a-SiO<sub>2</sub> with 4.1 OH/nm², etch step (*O)3SiF + HF(g) → (*O)2SiF2 + *OH (HF breaking the Si-O back bond), 1.45 nm² cell, Si site starting with one 1.59 Å bond to F and 1.60, 1.63 and 1.63 Å bonds to O
functional: transition-state theory on HSE06-D3(BJ)//r2SCAN+rVV10
remark: r2SCAN+rVV10 missed its lab check on barriers; one patch of a glass that a learned potential made; one site of one small amorphous model; the reference surface relaxed to a lower form; the surface is metastable, as it has a lower form
log10 of the rate constant of crossing the barrier in s⁻¹ (from the adsorbed state, 25 °C): -8.3
log10 of the rate constant of crossing the barrier in s⁻¹ (from the adsorbed state, 250 °C): 0.6
log10 of the rate constant of crossing the barrier in s⁻¹ (from the adsorbed state, 600 °C): 5.4